{"formula": "GeV2O6", "sg": "P42/mnm", "xc": "r²SCAN+U", "bulk modulus [GPa]": 262}
{"formula": "ScAg3Sb2", "sg": "P4mm", "xc": "r²SCAN+rVV10", "volume [Å³/atom]": 21.2}